First-principles data

Formula; Method; Energy above the convex hull [meV atom⁻¹]; Cohesive energy E_c [eV/atom]; Density ρ [g/cc]; Energy of formation including the spin-orbit interaction [eV/atom]
pyrochlore Pt2In2O7; r2SCAN; 0.0; 4.57; 9.74; -1.306